HSE06 run on beta′-molybdenum(VI) oxide, -1% biaxial strain parallel to (001) finished: theoretical bandgap = 2.62 eV; vs observed: unstrained MoO3 (Pnma): band gap = 2.9 eV
HSE06+D3(BJ) run on Nb3WS8 [R3m] finished: theoretical bandgap = 0.00 eV
RS-DDH run on tetragonal scheelite BVO [I4₁/a, tetragonal], under uniaxial strain of -1% in the [001] direction finished: theoretical bandgap = 3.33 eV
r2SCAN run on gallium niobate [F4̄3m, cubic] finished: theoretical bandgap = 5.61 eV
PBEsol run on Na2CaCd2Te4 [C2/m] finished: theoretical bandgap = 1.01 eV
SCAN+rVV10 run on W2PtPd3 [Pmm2] finished: theoretical bandgap = 0.00 eV
mBJ run on LiTlCl2 [Cmcm], +3% biaxial strain in the (010) plane, other dimensions held finished: theoretical bandgap = 4.59 eV
PBEsol run on YV₂Sn₂ [I4/mmm, tetragonal] finished: theoretical bandgap = 0.00 eV
LDA run on ordered Ba₁.₅Sr₀.₅N₂Br [P1, triclinic] finished: theoretical bandgap = 0.00 eV
HSE06 run on ordered Mg₀.₅Zn₀.₅S₀.₆₂₅Se₀.₃₇₅ [R3m, rhombohedral] finished: theoretical bandgap = 2.92 eV
PBEsol run on InSc₂Zr [P4/mmm, tetragonal] finished: theoretical bandgap = 0.00 eV
HSE06 run on In2GaAsBi2 [Cm], on the lattice of In2GaAsSb2 finished: theoretical bandgap = 0.00 eV
HSE06+D3(BJ) run on Ga₂SnSi₃O₁₁ [P1, triclinic] finished: theoretical bandgap = 4.45 eV
DSH run on Bi₇AsS₁₂ [Pm, monoclinic] finished: theoretical bandgap = 1.77 eV
HSE12s run on VHf₂NbC₄ [Pmmm, orthorhombic] finished: theoretical bandgap = 0.00 eV
vdW-DF3-opt2 run on lithium thioantimonate [I4̄2m, tetragonal] finished: theoretical bandgap = 1.97 eV